Computed values

## Ba2ScNaO4 (space group P4/mmm)
PBEsol results
C33: 126.8 GPa
C44: 5.17 GPa
Poisson's ratio (Hill): 0.352

## Sc2Se2Te (space group Immm)
r2SCAN results
volume per atom: 27.1 Å³ per atom

## Y2PdZnO6 (space group R-3)
r2SCAN+rVV10 results
volume per atom: 11.4 Å³ per atom

## CsRb3K2As2 (space group P3m1), -2% uniaxial strain along [0001]
HSE06 results
calculated lowest direct bandgap: 0.696 eV

## Ru2Cu2Zn3Cd (space group Fmmm), +1% biaxial strain in the (001) plane
r2SCAN results
remark: without LO-TO splitting
highest-frequency Γ mode without LO–TO splitting: 282 cm⁻¹

## SnGePAs (space group R3m), in the ZnGePAs lattice
r2SCAN+SOC results
electronic density of states near the Fermi level (within about 0.2 eV): 0.587 states/eV per atom
average v_F: 7.081 10⁵ m/s

## Fe3Si (space group Fm-3m), -3.6% uniaxial strain along [110], other dimensions held
r2SCAN results
electronic density of states near the Fermi level (within about 0.2 eV): 0.691 states/eV per atom
average v_F: 4.099 10⁵ m/s
spin polarization near the Fermi level: -35.63 %
largest single-site spin moment (m_max): 2.635 Bohr magnetons
uniaxial stress (tension positive): -13.10 GPa
experiment: unstrained Fe3Si (Cu2MnAl type, Fm-3m): ordered moment 2.15 μB (for Fe, Fe II site)

## CoNiAgIr (space group Pmm2)
HSE06 results
electronic density of states near the Fermi level (within about 0.2 eV): 0.334 states/eV per atom
spin polarization near the Fermi level: -18.07 %
largest single-site spin moment (m_max): 2.354 Bohr magnetons

## Sc2HfN (space group Immm)
SG4 results
formation energy per atom: -0.96 eV atom⁻¹

## ScInO3 (space group Pnma)
N12 results
calculated band-gap energy: 3.24 eV

## Co2Fe (space group C2/c)
BLYP results
total magnetic moment per atom: 1.85 μ_B/atom

## TaNb2Mo3 (space group Cmmm)
MACE-MPA-0 (machine-learned potential) results
arithmetic mean of the Voigt and Reuss shear moduli: 74.14 GPa
VRH Young's modulus: 203.2 GPa
Poisson's ratio (Hill): 0.370
longitudinal wave speed c_L in a polycrystal: 5.797 km/s
transverse acoustic velocity v_T in polycrystalline form: 2.633 km/s
Θ_D (elastic): 344.1 K